First-principles data

According to r²SCAN, a sheet of WReS4 has an a of 6.452 angstrom, a unit-cell parameter b of 6.458 angstrom and an out-of-plane distance between the outermost atoms of 3.538 angstrom.

At the r²SCAN level, ditungsten boride (space group No. 140) shows an a of 5.565 angstrom and a c-axis length of 4.766 angstrom. Experiment gives it a = 5.56 Å (tI12).

According to r²SCAN, a substitutional S impurity at the B site (S_B) in molybdenum triboride (space group No. 166) (1 in 24) has an a of 5.233 angstrom, a c-axis length of 9.549 angstrom, an average distance from the impurity site to the 3 nearest atoms of 1.879 angstrom and a volume change per atom of 3.199 %.

According to PBEsol, a substitutional Bi impurity at the Sn site (Bi_Sn) (site 2 of 2) in MgSn3 (space group No. 139) (1 in 24) has an a of 4.618 angstrom, a c-axis length of 9.439 angstrom, an average distance from the impurity site to the 12 nearest atoms of 3.329 angstrom and a volume change per atom of 0.601 %.

At the r²SCAN level, CaLa2Ni4Ga2 (space group No. 12) shows an a of 10.28 angstrom, a unit-cell parameter b of 4.168 angstrom and a c-axis length of 8.204 angstrom.

At the r²SCAN level, a substitutional H impurity at the O site (H_O) in rock-salt nickel oxide (1 in 16) (remark: not the ground state) shows an a of 4.176 angstrom, an average distance from the impurity site to the 6 nearest atoms of 2.049 angstrom and a volume change per atom of -0.877 %.

According to r²SCAN, Cu substituting for Mn in TiMnRh2 (space group P4/mmm) (1 in 8) has an a of 3.088 angstrom, a c-axis length of 6.023 angstrom, an average distance from the impurity site to the 14 nearest atoms of 2.831 angstrom and a volume change per atom of -0.747 %.

At the r²SCAN level, Mo substituting for V in Bi4V2O11 (space group P-1) (1 in 4) shows an a of 5.648 angstrom, a unit-cell parameter b of 5.634 angstrom, a c-axis length of 8.290 angstrom, an average distance from the impurity site to the 4 nearest atoms of 1.827 angstrom and a volume change per atom of 0.357 %.